Crystal & Case & Theory & Remark & Log10 of the rate constant of crossing the barrier in s⁻¹ (from the adsorbed state, 800 °C) & Log10 of the rate constant of crossing the barrier in s⁻¹ (from the adsorbed state, 1000 °C) \\
\hline
clean Si(001)-2x1, rebonded SB-stepped & reaction PH3(g) → PH2* + H* (dissociative adsorption) at the two atoms of the upper terrace's last dimer (bare Si and bare Si), 4.73 nm² simulation cell & transition-state theory on RPBE//r2SCAN+rVV10 & r2SCAN+rVV10 missed its lab check on barriers; a bare dimer is flat rather than buckled in some state; the steps were kept buckled, though a level form with spins is lower in some methods & 9.3 & 9.8 \\